DFT results

Q: What does HSE06 hybrid DFT give for CsPSr in P4/nmm, no. 129?
A: The computed least direct gap is 2.13 eV.

Task: estimate the r²SCANh result for Ba3V4O12 in Cmm2.
Answer: computed least direct gap 1.70 eV and density 5.33 g/cm³